DFT (r2SCAN) gives V2BeB2 in Immm, no. 71 a B0 of 252 GPa.
DFT (r2SCAN) predicts that TiV2C3 in I4/mmm, no. 139 has a B0 of 300 GPa.